Calculated properties

LiO2 (Pa-3), (001) surface, 7.2 Å film
functional: DFT (r2SCAN)
remark: doubtful: the cells may be in different spin or electronic states, so their differences needn't come from the stated change
surface energy γ: 0.0 J/m^2

Au3GaSn (P21/m, #11)
functional: DFT-PBEsol
ΔE_f: -0.1 eV/atom